Simulation summary

crystal; space group; case; functional; result
monoclinic Cu₇Zn; P2/m; -; PET-OMAD-S (machine-learned potential); ΔHf -0.03 eV per atom
InGaS2; -; sheet; r2SCAN meta-GGA; average in-plane Young's modulus of the sheet 70.58 N/m